Computed values

At the transition-state theory on rev-vdW-DF2//r2SCAN+rVV10 level, the reaction [C6H15O3Si]* + Ru(PhEt)(Et-chd) → [C6H15O3Si]Ru(PhEt)* + Et-chd (Ru(PhEt)(Et-chd) = (1-ethyl-1,4-cyclohexadiene)(ethylbenzene)ruthenium) at a full inhibitor layer of trimethoxy(propyl)silane (bound by Si(nPr)(OMe)3 → SiC6H15O3* + ½ H2; 1.9 per nm²), less one molecule per cell, on bare (0001) face of ruthenium (A = 1.57 nm², P = 10 Pa) (remark: not checked against measurements; from a constrained structure, not a true saddle; the constraint may raise the top; with estimated vibrations) shows a log10 of the net turnover frequency in s⁻¹ at 150 °C, neglecting competing reactions of -31.9, a log10 of the net turnover frequency in s⁻¹ at 250 °C, neglecting competing reactions of -24.0 and a log10 of the net turnover frequency in s⁻¹ at 350 °C, neglecting competing reactions of -20.3. At the r2SCAN level, polar o-phase (Pca21) HfO2 containing uncompensated O vacancies at a site concentration of 4.69% (unstressed Hf32O61 supercell, single-domain, long axis labelled 1, positive 3 along the polarization relative to the fluorite parent phase) (remark: not checked against measurements) shows a piezoelectric modulus e33 of -1.60 C/m², a piezoelectric modulus e31 of -1.53 C/m², a piezoelectric modulus e32 of -1.39 C/m², a piezoelectric modulus e15 of -0.20 C/m² and a piezoelectric modulus e24 of 0.66 C/m². According to transition-state theory on rev-vdW-DF2//r2SCAN+rVV10, tetrakis(dimethylamido)hafnium adsorbed on a full inhibitor layer of p-toluidine (bound by toluidine → C7H8N* + ½ H2; 2.0 per nm²) on bare (110) face of tungsten (A = 1.48 nm², P = 10 Pa) (remark: not checked against measurements; with estimated vibrations) has a log10 of the fractional coverage of physisorbed or chemisorbed intact molecules in equilibrium with the gas at 250 °C, not counting reactions of -8.2. At the r2SCAN level, polar orthorhombic (Pca21) HfO2 with Ba on 3.12% of the cation sites and compensating vacancies on 1.56% of the O sites ((111)-oriented film at +2% epitaxial strain, biaxial, one Hf31BaO63 special quasirandom structure, uniform switching through the t-phase) (remark: not checked against measurements; the tetragonal structure is no minimum here, so the path may pass by others) shows a ferroelectric switching energy barrier of 55.3 meV per formula unit, an energy difference between the reversed and initial states at fixed dopant positions of 33.8 meV per formula unit and a spontaneous polarisation along c, taken as half the switched charge of 40.4 μC/cm². According to r2SCAN+rVV10 + harmonic transition-state theory on rescaled rev-vdW-DF2 geometries and vibrations, inward diffusion of H at the Al/Sc-terminated Al3Sc(111) surface (1.1 H atoms/nm², from its most stable site on the surface to that up to 2.15 Å deep, no tunneling) (remark: not checked against measurements) has a decadic logarithm of the 200 °C rate coefficient in s⁻¹ of 5.4, a decadic logarithm of the 300 °C rate coefficient in s⁻¹ of 6.8 and a decadic logarithm of the 400 °C rate coefficient in s⁻¹ of 7.7. According to HSE06 on r2SCAN geometries, an O atom (bonded to 3 In at 2.05 to 2.21 Å) in a-InGaZnO (In:Ga:Zn = 3:1:1) (defect-free, melt-quenched sample 1) (remark: such values missed their lab check; a learned potential made the glass) has a ¹⁷O quadrupole coupling constant (C_Q) of 4.10 MHz. According to HSE06 on r2SCAN geometries, an interstitial metal impurity, In, in hydrogenated amorphous Si with 10 at.% H (Fermi energy at midgap) (remark: not checked against measurements; a learned potential made the glass; the cell was lower at charge 0, which isn't counted) has a thermodynamically stable charge state of 1 e. According to HSE06-D3(BJ)//r2SCAN+rVV10, the reaction [C5H7O2]* + AlMe2(OiPr) → Me* + [C5H7O2]AlMe(OiPr)* (AlMe2(OiPr) = isopropoxodimethylaluminium) at a full inhibitor layer of acetylacetone (enol) (bound by Hacac + OH* → C5H7O2* + H2O; 3.6 per nm²) on amorphous Al2O3 with 7.2×10¹⁴ OH/cm² (1.11 nm² surface unit cell) (remark: not checked against measurements; a product has no bond to the surface, and might desorb; one patch of a glass that a learned potential made; the slab has a lower form) has a ΔE_rxn (separated reactants → adsorbed products) of -2.44 eV. According to PBEsol, diffusion of interstitial platinum in HfZrO4 (HZO) [Pc, #7] (an ordered alloy, path: the lowest for long-range travel along one line, charge +2) (remark: not checked against measurements) has a migration barrier of 2.16 eV. At the BEEF-vdW on rev-vdW-DF2 geometries level, an ordered monolayer of the phosphonic acid C12H27O3P (R-PO(OH)2 → RPO3* + H2, R = dodecyl) on bare Cu(100) (3.94 molecules per nm², 1 per cell) (remark: this kind of calculation missed its lab check; such changes were mostly too negative) shows a work-function modification Δϕ due to the coating of 0.18 eV. At the r2SCAN + T-matrix and Boltzmann transport level, the Sb_Al defect in zinc-blende aluminum phosphide [F-43m, #216] (q = +2, n_def = 1 × 10²⁰ cm⁻³, no scattering by free carriers) (remark: this method missed its lab check on dopants that give free carriers; the defect's scattering is probably a little low) shows a phonon thermal conductivity at 300 K with defect-induced force-constant changes but no mass difference of 85.6 W m⁻¹ K⁻¹. At the PBE0-D3(BJ)//ωB97X-D3(BJ) level, gaseous Mo(CO)3 (name: tricarbonylmolybdenum) (remark: not checked against measurements) shows a VEA of 1.22 eV, an adiabatic electron affinity of 1.28 eV and a vertical detachment energy of the anion of 1.30 eV. At the r2SCAN+rVV10 level, polar orthorhombic (Pca21) ZrO2 with Al on 6.25% of the cation sites and compensating vacancies on 1.56% of the O sites ((111) film, -1% biaxial strain, Zr30Al2O63 SQS cell, single domain, axis 1 = long axis, axis 3 ∥ P (fluorite reference)) (remark: not checked against measurements; the polar phase is strongly distorted) shows a second-order elastic constant C44 of 69 GPa, a second-order elastic constant C55 of 37 GPa and a second-order elastic constant C66 of 82 GPa. According to DD-r2SCAN + one-dimensional multiphonon theory with HSE06 coupling, the W_i defect in alpha-gallium nitride (μ_tot(q = +3) = 1 μB, μ_tot(q = +2) = 2 μB, q = +3 in a metastable atomic configuration) (remark: the carrier changes its orbital on the way; from an extrapolated curve; the repulsion is overstated; depends on where the coupling is taken; such values missed their lab check badly, and real capture can be far faster) has a direct multiphonon hole capture cross-section at 300 K, charge state +2 of 1.2e-22 cm². At the HSE06-D3(BJ)//r2SCAN+rVV10 level, the reaction La(CH3)2* + F* + Al(CH3)3(g) → La(CH3)3* + AlF(CH3)2(g) at a top La atom (originally bonded to 9 F) on (0001) LaF3 (surface unit cell of 1.33 nm²) (remark: not checked against measurements) shows a reaction energy ΔE for taking up the ligand of 1.28 eV. According to ωB97M-V//ωB97X-D3(BJ), the ion-pair process [LiI]2(g) + e⁻ → LiI⁺(g) + LiI⁻(g) + e⁻ (remark: not checked against measurements) has a thermochemical threshold at 0 K of 9.46 eV. According to r2SCAN on r2SCAN+rVV10 geometries, an O atom (bonded to P, and to Hf of the surface) of intact adsorbed BuPO3H2 on hydroxylated m-HfO2(-111) with terminal and bridging OH coverages of 2.3 and 2.3 nm⁻² (coverage = 0.76/nm2) (remark: at best metastable, as a reacted form is lower) has a ground-state partial charge on O from Bader analysis of -1.50 e, a Bader charge on core-ionised O, counting the hole's positive charge of -0.86 e and an adsorbate's uptake of Bader electrons in response to core ionisation (overstates the charge transfer) of 0.17. According to rev-vdW-DF2//r2SCAN+rVV10, HfCl4 adsorbed on a full inhibitor layer of benzoic acid (bound by PhCOOH + NH2* → C7H5O2* + NH3; 4.3 per nm²), less one molecule per cell, on amorphous Si3N4 with surface densities of 4.3 NH2 and 4.3 NH per nm² (1.16 nm² surface unit cell) (remark: not checked against measurements; one patch of a glass that a learned potential made; the slab has a lower form) has an energy of molecular adsorption, with negative values meaning bound of -0.51 eV. At the PBE0-D3(BJ)//ωB97X-D3(BJ) level, gaseous CoH(OH)(CO)2(NO) (remark: spin-contaminated) shows a ΔE_ST (triplet minus singlet) of 32.5 kJ mol⁻¹. According to DLPNO-CCSD(T)/CBS//B3LYP-D4 plus ωB97M-V/SMD solvation, CH3COOH + Mo(O)2(OH)(OMo(O)2(OH)) → Mo(O)2(OH)(OC(O)(CH3)) + Mo(O)2(OH)2 (aqueous phase) (1 mol dm⁻³ in pure water, undissociated forms, no explicit solvent) (remark: checked against only a few measurements) has a ΔG at 25 °C of 36.2 kJ mol⁻¹. According to r2SCAN, Au on Ga's site in CuAu-ordered GaAlAs2 [P-4m2] (an ordered alloy) (remark: the spin is unsure) has a number of unpaired electrons per defect of charge 0 of 2, a number of unpaired electrons per defect of charge -1 of 1, a number of unpaired electrons per defect of charge -2 of 0.0, an on-site magnetic moment of Au in the 0 charge state, integrated over the PAW sphere of 0.27 μ_B and an on-site magnetic moment of Au in the -1 charge state, integrated over the PAW sphere of 0.15 μ_B. At the PBE0-D3(BJ)//ωB97X-D3(BJ) level, the dissociative attachment process e + ZrCl3(OSiH3) → Cl⁻ + ZrCl2(OSiH3) in the gas phase (remark: not checked against measurements) shows a thermochemical threshold at 0 K of 1.43 eV. According to transition-state theory on optB88-vdW//r2SCAN+rVV10, the reaction C2H3O2* + H2O → AcOH + OH* at a full inhibitor layer of acetic acid (bound by AcOH + OH* → C2H3O2* + H2O; 4.5 per nm²) on hydroxylated monoclinic ZrO2(-111) facet bearing 4.5 bridging OH groups per square nanometer (A = 1.33 nm², P = 10 Pa) (remark: r2SCAN+rVV10 missed its lab check on layers' densities and losses; a higher saddle may lie on the way; the loss may only thin the layer; the saddle may be that of another motion) has a log10 of the net turnover frequency in s⁻¹ at 150 °C, neglecting competing reactions of -7.4, a log10 of the net turnover frequency in s⁻¹ at 250 °C, neglecting competing reactions of -3.9, a log10 of the net turnover frequency in s⁻¹ at 350 °C, neglecting competing reactions of -2.2 and a log10 of the net turnover frequency in s⁻¹ at 450 °C, neglecting competing reactions of -1.4. At the PBEsol (partly with r2SCAN force constants) + T-matrix and Boltzmann transport level, La on Zn's site in wurtzite ZnO [P63mc] (charge +1, no free-carrier scattering, 1e20 defects/cm³) (remark: the same calculation in r2SCAN missed its lab check on dopants that give free carriers) shows a mean phonon-defect scattering rate τ⁻¹ at 1.5 THz from the mass perturbation V_M alone of 2.3 ns⁻¹, a mean phonon-defect scattering rate τ⁻¹ at 2 THz from the mass perturbation V_M alone of 16 ns⁻¹, a mean phonon-defect scattering rate τ⁻¹ at 3 THz from the mass perturbation V_M alone of 24 ns⁻¹ and a mean phonon-defect scattering rate τ⁻¹ at 4 THz from the mass perturbation V_M alone of 18 ns⁻¹.